DFT results

Calculations on P substituting for O in stishovite (SiO2) (P42/mnm) (1 in 16) with PBE (remark: doubtful: it includes the strain energy of another functional's geometry) yield a substitution energy E_sub of 9.02 eV.
Calculations on the (11-20) CdHgSTe surface (R3m, No. 160) (6.6-Å-thick slab) with PET-MAD-S 1.6+D3(BJ) (machine-learned potential) yield a surface energy γ of 0.38 J m⁻².
Calculations on ScGaO3 (R32) with PBEsol yield a crystal density of 5.058 g/cm3, an average distance from each atom to its closest neighbor of 1.994 Å, a lattice parameter a of 5.154 Å, a length of lattice vector c of 13.93 Å and a mean interatomic distance between gallium and its 6 nearest neighbouring atoms of 2.027 Å.
Calculations on Fe3Ge2 (P-6m2, No. 187) with r2SCAN yield a DOS within ~0.2 eV of E_F of 0.535 states/eV per atom, a degree of spin polarisation around E_F of -33.75 % and a maximum atom-resolved spin moment of 2.544 μB.
With PBE, we obtain for the (110) surface of ScInN2 (P4/mmm) (9.1 Å film) a VBM depth below vacuum of 3.85 eV.
Calculations on Bi2SeS2 (Pm, No. 6) with PBE+D3(BJ) yield a m_e* of 0.18 m_0.
Calculations on the (100) surface of PtPdGe2 (Pmn21) (5.5 Å film) with MACE-MPA-0 (machine-learned potential) yield a surface energy γ of 1.07 J m⁻².
With PET-OMat-S (machine-learned potential), we obtain for the (100) RuMoGe2 surface (P2_1, No. 4) (4.9-Å-thick slab) (remark: doubtful) a surface energy γ of 1.61 J m⁻².
With PBE, we obtain for a neutral In vacancy in ScCu2InO4 (P-3m1) (32-atom cell) a net spin magnetisation per cell of 3 μB and a maximum atom-resolved spin moment of 0.228 μB.
Calculations on a N atom occupying an O lattice site (NO) (site 2 of 6) in Zr3HfO8 (Amm2, No. 38) (doped with 12.5% nitrogen) with PBEsol yield a lattice parameter a of 3.415 Å, a b of 7.717 Å, a length of lattice vector c of 10.29 Å, an average of the 10 shortest interatomic distances from the doping site of 2.540 Å and a change in average atomic volume of 2.541 %.
With PBE+D3(BJ), we obtain for a 2D slab of MoTiS4 (Cm, No. 8) (1-layer slab) an E_vac − E_F of 6.09 eV.
With PET-OMat-S (machine-learned potential), we obtain for Al2AgNiRu (I4mm, No. 107) an enthalpy of formation of -0.42 eV atom⁻¹.
With PBE, we obtain for the (100) surface of epsilon-Ag3Sn (Pmmn) (12.2 Å film) a surface energy γ of 0.57 J m⁻².
Calculations on GaInP2 (P3m1, No. 156) with PBEsol yield an enthalpy of formation of -0.26 eV atom⁻¹.
With PBEsol, we obtain for the (010) Ga8LiNa surface (C2/m, No. 12) (4.2-Å-thick slab) an average distance from each atom to its closest neighbor of 2.608 Å, a slab thickness between the outermost nuclei of 2.306 Å and a shortest interatomic distance d_min of 2.484 Å.
Calculations on the (100) surface of magnesium metasilicate (MgSiO3) (C2/m, No. 12) (20.8-Å-thick slab) with PBE yield an EA of 3.38 eV.